Computed values

Formula	Space group	Functional	Remark	Formation energy [eV per atom]	measured
tetragonal Sr2RuHfO6 (strontium ruthenium hafnium oxide)	P4/mmm, No. 123	revPBE	doubtful: it includes the strain energy of another functional's geometry	-2.38	-
alpha-cristobalite SiO2	P4_12_12, No. 92	DFT (r2SCAN)	doubtful: it includes the strain energy of another functional's geometry	-3.05	formation enthalpy = -909.5 kJ/mol (α-cristobalite, 298 K)
orthorhombic ordered W0.75Mo0.25O3	Pmmm, No. 47	DFT (PBE)	-	-2.05	-
CoAgSi2	Pmn21	DFT (PBEsol)	-	-0.05	-
tetragonal ordered Sr0.5Ca0.5SnO3	P4/mmm, No. 123	MACE-MPA-0 (machine-learned potential)	-	-2.28	-
tetragonal Pb3ZrTi2O9 (lead zirconium titanium oxide)	P4mm, No. 99	DFT (PBE)	-	-2.38	-
orthorhombic ordered Ta0.2Nb0.8	Fmmm, No. 69	PET-OMat-S (machine-learned potential)	-	0.00	-
cubic CaMn6O8 (calcium manganese oxide)	Fm-3m, No. 225	PBE+U	-	-1.99	-